First-principles data

r²SCAN predicts that La5MgPdSi3 (Imm2) (no spin) has an average volume per atom of 26.9 A^3/atom.
When PdO (P42/mmc) is measured, the band gap is 0.8 eV. HSE06 gives tetragonal palladium oxide an Eg (HSE06) of 0.90 eV.
r2SCAN+rVV10 gives Rb₂ThCl₆ (rubidium thorium chloride) (Fm-3m) a density ρ of 3.60 g/cm3 and a cohesion energy of 4.25 eV per atom.
r2SCAN+U predicts that Fe₇V₃O₁₆ (iron vanadium oxide) (Cm) has a magnetic moment per atom of 0.50 Bohr magnetons per atom.
r²SCAN gives Sr₇Co₂O₁₀ (strontium cobalt oxide) (Imm2) (remark: the magnetic order is undecided) a maximum local moment m_max of 2.14 μ_B, a magnetization of 0.00 T, an abs(P(EF)) of 0.0 % and an energy change from FM to the most stable non-FM ordering of -1 meV per magnetic atom.
r²SCAN predicts that Sr₂Sb₂O₂Se₃ (C2/c) has an electronic contribution to the dielectric constant from r2SCAN of 7.61.
r²SCAN predicts that NaReN₂ (sodium rhenium nitride) (P-6m2) has an E_f of -0.48 eV per atom.
r²SCAN predicts that NaMnCl₄ (sodium manganese chloride) (Fdd2) has an E_f of -1.57 eV per atom.
r²SCAN gives the Cu-Al compound Cu₂Al₃ (P-3m1) an average volume per atom of 14.5 A^3/atom.
r2SCAN+rVV10 gives CoWCl₇ (cobalt tungsten chloride) (P4₂/mmc) a maximum local moment m_max of 2.49 μ_B, a magnetization of 0.00 T and an energy change from FM to the most stable non-FM ordering of -9 meV per magnetic atom.
r2SCAN+U+rVV10 predicts that Li5V2Mo3O10 (P-1) has an average volume per atom of 9.6 A^3/atom.
r²SCAN predicts that thallium hexafluorophosphate (R-3) has a magnetic moment per atom of 0.00 Bohr magnetons per atom.
evGW0 from r2SCAN gives LiF·3H₂O (P6₃22) a minimum direct band gap (evGW0) of 10.26 eV.
r²SCAN gives MgBe(SO₄)₂ (C2) a magnetic moment per atom of 0.00 Bohr magnetons per atom.
r²SCAN predicts that the K-Rh-Bi compound KRhBi₆ (R-3) has a density ρ of 9.01 g/cm3, an E_compound − E_competing phases of 163 meV per atom, a cohesion energy of 2.56 eV per atom and a density of states at the Fermi level of 0.65 per eV per atom.
HSE06 predicts that BaSiS₃ (P2₁2₁2₁) has a computed VBM–CBM gap of 4.16 eV.
When P (phase not stated) is measured, the cohesive energy is 315 kJ/mol (heat of atomization). When P (white (cubic), I-43m) is measured, the density is 1.82 g/cm³. r2SCAN+rVV10 gives A7 phosphorus a density ρ of 3.26 g/cm3, a cohesion energy of 3.49 eV per atom and a density of states at the Fermi level of 0.126 per eV per atom.
r2SCAN+U+rVV10 gives CrWCl₆ (chromium tungsten chloride) (Pmma) a density ρ of 3.83 g/cm3 and an E_compound − E_competing phases of 47 meV per atom.
r²SCAN gives BiFeS₂Cl (Pnma) a magnetic moment per atom of 0.00 Bohr magnetons per atom.
r2SCAN+rVV10 gives TaWSe (tantalum tungsten selenide) (P4/nmm) an average volume per atom of 18.4 A^3/atom.
HSE06 gives Tl2PdI4Br2 (P21/c) a computed VBM–CBM gap of 0.42 eV.
r²SCAN predicts that Y7Fe16Co6 (Fm-3m) has a computed VBM–CBM gap of 0.00 eV.
r²SCAN predicts that the Cu-Pb-Sn compound Cu₈PbSn (Cmcm) has an E_f of 0.05 eV per atom.
r2SCAN+U gives BiMn₇O₁₂ (bismuth manganese oxide) (Cm) a density ρ of 6.20 g/cm3, an E_compound − E_competing phases of 30 meV per atom and a density of states at the Fermi level of 0.13 per eV per atom.